DFT results

According to PET-OMat-S (machine-learned potential), AuInSn₃ (Cc) (remark: without LO-TO splitting) has a highest zone-center phonon frequency of 130 cm-1.
At the PET-OMat-S (machine-learned potential) level, HfCoIr₂Si₄ (Pm) shows a formation energy of -0.54 eV/atom.
At the PET-OMat-S (machine-learned potential) level, GeSi₂ (P3m1) shows an elastic constant C44 of 50.60 GPa.
At the DFT (PBEsol) level, ordered Hf₀.₇₅Ti₀.₂₅S₂ (I-42m) (at 6 GPa) shows a theoretical band gap of 0.55 eV.
According to AM05, TaMoC₂ (P4/mmm) has a bulk modulus of 354 GPa.
According to PBE+D3(BJ), TiSnS₃Se (P3m1) has a volume of 21.3 Å³/atom.
At the DFT (PBEsol) level, In₂Ga₄ScAlSe₁₂ (P1) (+0.75% equibiaxial strain in (010)) shows a longest distance from Ga to its first shell of neighbours of 2.745 Å and a strain normal to the (010) plane of -1.084 %.
According to r2SCAN+rVV10, MoReTe₄ (P-6m2) (at 4 GPa) has a density of states within about 0.2 eV of the Fermi level of 0.571 states/eV per atom.